Y4CoRhPd [P2/m] was studied in vdW-DF-cx (remark: doubtful: it includes the strain energy of another functional's geometry), where its E_form equals -0.52 eV atom⁻¹. antiperovskite Lu3AlC [Pm-3m] was studied in OFR2, where its mean density of states in a window of roughly ±0.2 eV centred on E_F equals 0.159 states/eV per atom. Within vdW-DF-cx, MgSn3N4 [Pm-3m] (remark: without LO-TO splitting) is found to have an ω_max(Γ) of 403 cm⁻¹. thallium scandium fluoride (TlScF6) [R-3] was studied in PBEsol, where its theoretical minimum vertical band gap equals 4.245 eV. ordered W0.25Mo0.75N [C2/m] (uniaxial strain ε = -1% along [001]) was studied in PBEsol, where its mean density of states in a window of roughly ±0.2 eV centred on E_F equals 0.442 states/eV per atom, its energy relative to the unstrained structure equals 1.716 meV per atom and its uniaxial stress (+ tensile, − compressive) equals -5.329 GPa. As measured, unstrained Pt3Sn (L1_2, Pm-3m) has a = 4.01 Å (298 K). L12 Pt3Sn [Pm-3m] (uniaxial strain ε = +2% along [111]) was studied in r²SCAN, where its lattice constant a equals 4.035 angstrom, its mass density equals 17.80 g cm⁻³, its average nearest-neighbor distance equals 2.828 angstrom, its shortest center-to-vertex distance in the Pt coordination polyhedron equals 2.828 angstrom, its maximum distance from Pt to its first-shell neighbors equals 2.878 angstrom and its strain averaged over the two transverse directions equals -0.659 %. Within r²SCAN, BeCd6Se7 [R3] is found to have an E_form of -0.76 eV atom⁻¹. Within PBEsol, the Ir-Ga compound Ir7Ga [Fm-3m] is found to have a bulk modulus of 350 GPa. Within SevenNet-l3i5 (machine-learned potential), Sn4SiGe3 [Pmm2] is found to have a volume per atom of 28.8 Å³/atom. the Mn-Pt-Ni compound MnPt3Ni4 [P4/mmm] (biaxial ε_∥ = +0.5%, (001) plane) was studied in HSE06 (remark: not the ground state), where its mean density of states in a window of roughly ±0.2 eV centred on E_F equals 0.377 states/eV per atom, its electron spin polarization in an energy window around E_F equals -43.11 % and its largest local magnetic moment (spin contribution) equals 3.917 μB. Within PBEsol, Cu3AgSn2S4Se2 [P1] is found to have an E_form of -0.30 eV atom⁻¹. CH7Ga3O [P-1] (biaxial ε_∥ = -2.4%, (010) plane) was studied in rVV10, where its energy relative to the unstrained structure equals 0.496 meV per atom and its average in-plane stress (tensile positive) equals -0.199 GPa. Within PET-OMAD-S+D3(BJ) (machine-learned potential), tetragonal zircon BiVO4 (uniaxial strain ε = +2.25% along [001]) is found to have an energy relative to the unstrained structure of 4.586 meV per atom and a uniaxial stress (+ tensile, − compressive) of 4.532 GPa. C16H10CdN4O2 [P-1] was studied in rVV10, where its bulk modulus equals 19 GPa. Ni5Al6 [Immm] was studied in r²SCAN, where its mean density of states in a window of roughly ±0.4 eV centred on E_F equals 0.391 states/eV per atom, its shear modulus (VRH average) equals 81.90 GPa, its VRH-averaged elastic modulus E equals 209.5 GPa, its ν_H equals 0.279, its polycrystalline longitudinal elastic wave velocity v_l equals 6.976 km s⁻¹ and its transverse elastic wave velocity in the polycrystal equals 3.861 km s⁻¹. LaMnAl6 [P4/mmm] (spins alternating (100) planes) was studied in MS-B86bl (remark: doubtful: it includes the strain energy of another functional's geometry), where its total energy relative to the ferromagnetically initialized calculation equals 78.87 meV per Mn atom.